Simulation summary

| Compound | Space group | Case | Theory | Remark | Result |
|---|---|---|---|---|---|
| tetragonal titanium trialuminide | I4/mmm | D0₂₂, ideal tension in [100], relaxed transverse and shear stresses | r2SCAN | - | d(Ti–Al) of the most stretched bond at tensile strain ε = 12.5% 3.051 angstrom; d(Ti–Al) of the most stretched bond at tensile strain ε = 13.1% 3.067 angstrom; d(Ti–Al) of the most stretched bond at tensile strain ε = 13.8% 3.123 angstrom; d(Ti–Al) of the most stretched bond at tensile strain ε = 15% 3.159 angstrom |
| tetragonal titanium aluminide | P4/mmm | CuAu-type (L1_0), uniaxial-stress compression along [100] | r2SCAN | run without spin, though a magnetic state lies lower at the highest stress | interatomic distance of the most elongated Ti-Al neighbor pair at 10% strain in compression 2.959 angstrom; interatomic distance of the most elongated Ti-Al neighbor pair at 12% strain in compression 2.989 angstrom; interatomic distance of the most elongated Ti-Al neighbor pair at 14% strain in compression 3.022 angstrom; interatomic distance of the most elongated Ti-Al neighbor pair at 16% strain in compression 3.060 angstrom |